Simulation summary

Within DFT-r2SCAN, a C dangling bond (backed by three Si, a C adatom over a second-layer C) with added H near the interface of nitrided SiO2 on the polar faces of 4H-SiC (0.4 Å into the amorphous SiO2 from interface 1, the Si face, (0001), of 4H-SiC against nitrided SiO2) (remark: one site in one model; a lower structure may be missing; the same calculation in HSE06 missed its lab check) is found to have a binding energy of H (positive for bound) referenced to the H interstitial 4.9 Å deep in 4H-SiC, E_F at the valence-band maximum of 4H-SiC of 1.18 eV, an energy to release H into an interstitial site 4.9 Å into 4H-SiC, Fermi level mid-gap in 4H-SiC of 3.79 eV and a binding energy (bound if positive) versus interstitial H at a depth of 4.9 Å in 4H-SiC, Fermi energy at the CBM of 4H-SiC of 3.41 eV.